According to GLLB-SC, trigonal Zn3Cd2BeTe6 (P3m1) has a hole mass (harmonic mean over directions) of 0.315 m_e.
According to vdW-DF2, Ag2CuTaTe4 (P-42m) has a hole mass (harmonic mean over directions) of 0.758 m_e, a shear modulus (Hill average) of 8.95 GPa, a Young's modulus (Hill average) of 22.90 GPa, an elastic constant C11 of 30.82 GPa and an elastic constant C12 of 9.16 GPa.